| compound | space group | theory | ΔE_f [eV atom⁻¹] |
|---|---|---|---|
| Mg2CdZnSe4 | R3m | HSE06 | -1.1 |